DFT results

## O vacancy in the vicinity of the a-HfO2/a-La2O3 interface, a-La2O3 side, 1.2 Å from interface 1, local coordination 1 Hf + 3 La
HSE results
remark: one site in one model; this method missed its lab check
vertical charge transition level above the VBM of amorphous La2O3 (charge +1 → 0): 4.40 eV
relaxation energy after the vertical transition from charge +1 to 0: 0.78 eV
vertical charge transition level above the VBM of amorphous La2O3 (charge 0 → +1): 2.79 eV
relaxation energy after the vertical transition from charge 0 to +1: 0.83 eV
ΔQ (+1/0): 3.9 amu^½ Å